Simulation summary

With HSE06 hybrid DFT, we obtain for gallium vacancy near the heterointerface of pseudomorphic Al0.25Ga0.75N grown on GaN(0001) (1.6 Å into the Al0.25Ga0.75N from interface 1, the Ga face, (0001), of GaN against Al0.25Ga0.75N, at a site bonded to 4 N) (remark: one site in one model; this method missed its lab check) an isotropic 14N hyperfine parameter at the most spin-polarized atom in charge state -1 of 18.9 MHz.
Calculations on N on O's site near the interface of amorphous HfO2 on amorphous SiO2 (1.3 Å into the amorphous HfO2 from interface 1, at a site bonded to 3 Hf) with HSE06 hybrid DFT (remark: one site in one model; this method missed its lab check) yield an isotropic 14N hyperfine parameter at the most spin-polarized atom in charge state +4 of 45.7 MHz.
With HSE06 hybrid DFT, we obtain for the Al_Si defect near the interface of Si3N4 with the polar faces of Al0.25Ga0.75N (0.8 Å into the amorphous Si3N4 from interface 2, the N face, (000-1), of Al0.25Ga0.75N against Si3N4, at a site bonded to 4 N) (remark: one site in one model; this method missed its lab check) an isotropic 14N hyperfine parameter at the most spin-polarized atom in charge state 0 of 34.5 MHz.
Calculations on the N_O defect near the interface of SiO2 with the polar faces of GaN (6.0 Å into the amorphous SiO2 from interface 2, the N face, (000-1), of GaN against SiO2, at a site bonded to 2 Si) with HSE06 hybrid DFT (remark: one site in one model; this method missed its lab check) yield an isotropic 14N hyperfine parameter at the most spin-polarized atom in charge state 0 of 25.4 MHz.